Relaxed structures from a DFT study of the reaction PH2C(CH3)3(g) → PHC(CH3)3* + H* (dissociative adsorption; PHC(CH3)3 goes to the In atom and H to the As atom) at a threefold atom at the trench's edge and the dimer atom that it bears (bare In and bare As) on clean InAs(001)-β2(2×4)

They can include metastable forms and reference structures, such as a clean host or a free molecule. Learned potentials proposed many of the starting structures, and made any amorphous part.

A slab (As56C4H35In44P), relaxed in r2SCAN+rVV10 with the first 56 atoms held:
140
Lattice="17.2042 0 0 0 17.2042 0 0 0 27.5" pbc="T T F"
H 0.987 0 6
H 3.314 0 6
H 7.615 0 6
H 9.589 0 6
H 11.916 0 6
H 16.217 0 6
H 3.314 4.301 6
H 5.288 4.301 6
H 7.615 4.301 6
H 11.916 4.301 6
H 13.89 4.301 6
H 16.217 4.301 6
H 0.987 8.602 6
H 3.314 8.602 6
H 7.615 8.602 6
H 9.589 8.602 6
H 11.916 8.602 6
H 16.217 8.602 6
H 3.314 12.903 6
H 5.288 12.903 6
H 7.615 12.903 6
H 11.916 12.903 6
H 13.89 12.903 6
H 16.217 12.903 6
As 2.15 0 6.994
As 6.452 0 6.994
As 10.753 0 6.994
As 15.054 0 6.994
As 2.15 4.301 6.994
As 6.452 4.301 6.994
As 10.753 4.301 6.994
As 15.054 4.301 6.994
As 2.15 8.602 6.994
As 6.452 8.602 6.994
As 10.753 8.602 6.994
As 15.054 8.602 6.994
As 2.15 12.903 6.994
As 6.452 12.903 6.994
As 10.753 12.903 6.994
As 15.054 12.903 6.994
In 2.15 2.15 8.514
In 6.452 2.15 8.514
In 10.753 2.15 8.514
In 15.054 2.15 8.514
In 2.15 6.452 8.514
In 6.452 6.452 8.514
In 10.753 6.452 8.514
In 15.054 6.452 8.514
In 2.15 10.753 8.514
In 6.452 10.753 8.514
In 10.753 10.753 8.514
In 15.054 10.753 8.514
In 2.15 15.054 8.514
In 6.452 15.054 8.514
In 10.753 15.054 8.514
In 15.054 15.054 8.514
As 12.898 2.102 9.968
As 4.324 2.181 10.027
As 0.048 2.255 9.967
As 8.619 2.257 10.017
As 8.618 6.345 10.015
As 4.325 6.425 10.031
As 12.899 10.718 9.967
As 4.326 10.779 10.028
As 0.048 10.856 9.966
As 8.619 10.851 10.017
As 8.621 14.946 10.022
As 4.326 15.022 10.03
As 12.97 6.445 10.139
As 17.193 6.417 10.129
As 12.973 15.045 10.14
As 17.191 15.017 10.133
In 8.697 0.001 11.348
In 8.693 8.594 11.356
In 4.384 0.001 11.459
In 16.98 0.127 11.477
In 4.388 8.603 11.469
In 16.986 8.726 11.474
In 13.33 0.072 11.562
In 13.123 4.17 11.598
In 4.436 4.302 11.636
In 13.301 8.687 11.561
In 13.164 12.781 11.604
In 4.441 12.899 11.637
In 17.148 4.234 11.697
In 8.664 4.306 11.7
In 17.139 12.828 11.704
In 8.678 12.895 11.701
As 2.097 0.01 12.842
As 6.57 -0.001 12.845
As 2.098 8.613 12.848
As 10.926 8.602 12.776
As 10.946 17.189 12.791
As 6.574 8.598 12.856
As 15.114 3.428 13.233
As 2.255 4.305 13.213
As 10.855 4.288 13.186
As 2.258 12.899 13.208
As 10.884 12.888 13.219
As 15.174 0.925 13.268
As 6.535 4.304 13.327
As 15.172 9.506 13.256
As 15.121 12.01 13.261
As 6.544 12.896 13.33
In 2.906 1.99 14.33
In 10.209 1.979 14.293
In 2.923 6.622 14.318
In 2.914 10.592 14.338
In 10.195 10.574 14.314
In 2.902 15.219 14.315
In 10.194 15.206 14.305
In 10.472 6.63 14.446
H 13.884 6.086 14.504
In 6.563 1.91 14.645
In 6.56 15.295 14.646
In 6.6 6.693 14.665
In 6.578 10.499 14.665
P 12.978 6.576 15.474
H 13.61 7.807 15.761
H 13.204 3.669 15.856
As 4.476 1.24 16.242
As 8.663 1.244 16.234
As 8.688 7.32 16.24
As 4.481 7.355 16.237
As 4.467 15.961 16.236
As 8.654 15.965 16.243
H 15.347 4.957 16.332
As 4.481 9.84 16.251
As 8.675 9.807 16.262
H 11.677 4.188 16.604
C 12.761 4.148 16.733
C 13.351 5.542 16.968
C 14.863 5.451 17.177
H 15.311 6.438 17.312
H 12.972 3.521 17.604
H 11.592 6.325 18.003
H 15.067 4.862 18.076
C 12.668 6.218 18.16
H 13.088 7.206 18.357
H 12.818 5.605 19.052

A slab (As56C4H35In44P), relaxed in r2SCAN+rVV10 with the first 56 atoms held:
140
Lattice="17.2042 0 0 0 17.2042 0 0 0 27.5" pbc="T T F"
H 0.987 0 6
H 3.314 0 6
H 7.615 0 6
H 9.589 0 6
H 11.916 0 6
H 16.217 0 6
H 3.314 4.301 6
H 5.288 4.301 6
H 7.615 4.301 6
H 11.916 4.301 6
H 13.89 4.301 6
H 16.217 4.301 6
H 0.987 8.602 6
H 3.314 8.602 6
H 7.615 8.602 6
H 9.589 8.602 6
H 11.916 8.602 6
H 16.217 8.602 6
H 3.314 12.903 6
H 5.288 12.903 6
H 7.615 12.903 6
H 11.916 12.903 6
H 13.89 12.903 6
H 16.217 12.903 6
As 2.15 0 6.994
As 6.452 0 6.994
As 10.753 0 6.994
As 15.054 0 6.994
As 2.15 4.301 6.994
As 6.452 4.301 6.994
As 10.753 4.301 6.994
As 15.054 4.301 6.994
As 2.15 8.602 6.994
As 6.452 8.602 6.994
As 10.753 8.602 6.994
As 15.054 8.602 6.994
As 2.15 12.903 6.994
As 6.452 12.903 6.994
As 10.753 12.903 6.994
As 15.054 12.903 6.994
In 2.15 2.15 8.514
In 6.452 2.15 8.514
In 10.753 2.15 8.514
In 15.054 2.15 8.514
In 2.15 6.452 8.514
In 6.452 6.452 8.514
In 10.753 6.452 8.514
In 15.054 6.452 8.514
In 2.15 10.753 8.514
In 6.452 10.753 8.514
In 10.753 10.753 8.514
In 15.054 10.753 8.514
In 2.15 15.054 8.514
In 6.452 15.054 8.514
In 10.753 15.054 8.514
In 15.054 15.054 8.514
As 12.896 2.106 9.969
As 0.05 2.245 9.961
As 4.325 2.184 10.026
As 8.623 2.274 10.027
As 8.621 6.346 10.022
As 4.326 6.426 10.03
As 12.896 10.709 9.968
As 4.324 10.784 10.025
As 8.62 10.847 10.022
As 0.047 10.851 9.965
As 4.326 15.028 10.028
As 8.621 14.954 10.023
As 12.975 6.44 10.15
As 17.189 6.412 10.133
As 12.965 15.04 10.126
As 17.196 15.007 10.118
In 8.697 0.012 11.349
In 8.699 8.591 11.37
In 4.387 0.005 11.46
In 13.317 0.06 11.544
In 16.992 0.106 11.456
In 4.384 8.607 11.462
In 16.974 8.726 11.478
In 13.148 4.163 11.615
In 4.443 4.304 11.636
In 13.3 8.685 11.574
In 13.149 12.784 11.591
In 4.435 12.905 11.632
In 17.144 4.218 11.693
In 8.694 4.32 11.729
In 17.142 12.832 11.693
In 8.67 12.898 11.697
As 2.099 0.012 12.837
As 6.571 0.007 12.846
As 10.944 -0.001 12.795
As 2.091 8.617 12.837
As 10.929 8.594 12.805
As 6.563 8.61 12.852
As 15.18 0.856 13.237
As 15.134 3.343 13.228
As 2.252 4.304 13.206
As 10.893 4.311 13.243
As 15.115 12.051 13.243
As 2.252 12.906 13.203
As 10.876 12.893 13.215
As 6.539 4.311 13.331
As 15.167 9.559 13.251
As 6.534 12.905 13.325
In 2.901 1.993 14.328
In 10.217 1.987 14.316
H 14.384 6.06 14.268
In 2.884 6.625 14.32
In 2.894 10.596 14.332
In 10.174 10.583 14.312
In 2.899 15.223 14.313
In 10.191 15.213 14.3
In 10.434 6.644 14.491
In 6.562 1.916 14.648
In 6.556 15.301 14.646
In 6.548 6.705 14.658
In 6.549 10.513 14.661
H 15.222 7.382 15.102
H 15.829 5.717 15.215
C 14.927 6.333 15.178
H 13.176 4.248 15.683
As 4.47 1.244 16.241
As 8.657 1.241 16.242
P 12.504 7.024 16.247
As 8.608 7.347 16.242
As 4.436 7.36 16.24
As 4.451 9.845 16.25
As 4.462 15.965 16.234
As 8.652 15.962 16.242
H 12.925 8.373 16.258
As 8.641 9.831 16.258
C 14.093 6.082 16.435
C 13.714 4.604 16.564
H 14.624 4.005 16.652
H 13.1 4.424 17.45
H 11.958 6.967 17.548
H 15.1 7.618 17.609
C 14.85 6.557 17.674
H 15.787 5.997 17.755
H 14.277 6.39 18.587

A slab (As56C4H35In44P), relaxed in r2SCAN+rVV10 with the first 56 atoms held:
140
Lattice="17.2042 0 0 0 17.2042 0 0 0 27.5" pbc="T T F"
H 0.987 0 6
H 3.314 0 6
H 7.615 0 6
H 9.589 0 6
H 11.916 0 6
H 16.217 0 6
H 3.314 4.301 6
H 5.288 4.301 6
H 7.615 4.301 6
H 11.916 4.301 6
H 13.89 4.301 6
H 16.217 4.301 6
H 0.987 8.602 6
H 3.314 8.602 6
H 7.615 8.602 6
H 9.589 8.602 6
H 11.916 8.602 6
H 16.217 8.602 6
H 3.314 12.903 6
H 5.288 12.903 6
H 7.615 12.903 6
H 11.916 12.903 6
H 13.89 12.903 6
H 16.217 12.903 6
As 2.15 0 6.994
As 6.452 0 6.994
As 10.753 0 6.994
As 15.054 0 6.994
As 2.15 4.301 6.994
As 6.452 4.301 6.994
As 10.753 4.301 6.994
As 15.054 4.301 6.994
As 2.15 8.602 6.994
As 6.452 8.602 6.994
As 10.753 8.602 6.994
As 15.054 8.602 6.994
As 2.15 12.903 6.994
As 6.452 12.903 6.994
As 10.753 12.903 6.994
As 15.054 12.903 6.994
In 2.15 2.15 8.514
In 6.452 2.15 8.514
In 10.753 2.15 8.514
In 15.054 2.15 8.514
In 2.15 6.452 8.514
In 6.452 6.452 8.514
In 10.753 6.452 8.514
In 15.054 6.452 8.514
In 2.15 10.753 8.514
In 6.452 10.753 8.514
In 10.753 10.753 8.514
In 15.054 10.753 8.514
In 2.15 15.054 8.514
In 6.452 15.054 8.514
In 10.753 15.054 8.514
In 15.054 15.054 8.514
As 12.896 2.107 9.976
As 4.325 2.177 10.026
As 0.049 2.256 9.959
As 8.621 2.254 10.02
As 8.62 6.339 10.025
As 4.325 6.42 10.028
As 12.896 10.713 9.97
As 4.325 10.779 10.026
As 0.048 10.853 9.964
As 8.62 10.862 10.02
As 4.326 15.02 10.027
As 8.623 14.971 10.031
As 12.97 6.442 10.137
As 17.191 6.416 10.128
As 12.971 15.044 10.137
As 17.192 15.006 10.124
In 8.694 8.601 11.347
In 8.719 0.02 11.388
In 16.997 0.116 11.448
In 4.383 8.6 11.46
In 16.979 8.726 11.474
In 4.392 17.2 11.458
In 13.296 0.067 11.571
In 13.127 4.18 11.612
In 4.436 4.298 11.633
In 13.323 8.676 11.556
In 13.157 12.782 11.601
In 4.437 12.898 11.633
In 17.147 4.231 11.692
In 8.672 4.287 11.714
In 17.137 12.824 11.701
In 8.674 12.913 11.699
As 2.098 0.002 12.829
As 10.944 0.028 12.844
As 2.095 8.608 12.839
As 6.569 8.599 12.846
As 10.941 8.616 12.792
As 6.568 17.199 12.851
As 15.194 0.904 13.227
As 15.124 3.41 13.231
As 2.251 4.297 13.204
As 10.859 4.282 13.221
As 2.253 12.895 13.203
As 10.878 12.9 13.222
As 6.529 4.29 13.327
As 15.172 9.514 13.258
As 15.117 12.016 13.252
As 6.535 12.899 13.326
In 2.883 1.982 14.329
In 2.899 6.614 14.314
In 10.207 6.612 14.285
In 2.898 10.587 14.333
In 10.19 10.589 14.32
In 2.892 15.214 14.311
In 10.18 15.219 14.314
In 10.437 1.978 14.535
In 6.556 6.684 14.642
In 6.542 1.896 14.657
In 6.555 10.503 14.652
In 6.545 15.293 14.655
H 13.724 1.201 15.644
H 13.401 3.309 15.841
P 12.699 2.098 16.022
As 4.437 1.237 16.244
As 8.658 7.343 16.229
As 4.464 7.354 16.235
As 4.466 9.837 16.246
As 4.443 15.958 16.238
As 8.593 1.245 16.251
As 8.647 9.826 16.251
As 8.633 15.963 16.256
H 11.107 0.348 17.766
H 12.776 16.946 17.781
C 12.622 1.918 17.867
H 10.645 2.83 18.013
H 14.728 1.383 18.063
C 12.106 0.511 18.175
H 14.409 3.115 18.234
H 11.985 3.988 18.151
C 11.655 2.977 18.401
C 14.021 2.119 18.452
H 12.048 0.38 19.258
H 13.977 2.004 19.539
H 11.608 2.902 19.491
